DFT results

Q: What does r2SCAN molecular dynamics give for the recoil ejection of Cl from the surface of H-capped Si(111) (one H per first-layer Si) functionalized with 2.6 Cl per nm² by displacement of H (one trajectory with 4.929 eV imparted along the outward normal to the topmost atom, Cl, held to the surface by 1 Cl-Si bond, 1.15 nm² surface cell at 0 K)?
A: The Cl restoring force (t = 10.27 fs) is 2.65 eV/Å, the Cl restoring force (t = 22.81 fs) is 2.28 eV/Å, the Cl restoring force (t = 38.21 fs) is 1.73 eV/Å, the Cl restoring force (t = 55.81 fs) is 0.96 eV/Å and the Cl restoring force (t = 80.01 fs) is 0.35 eV/Å.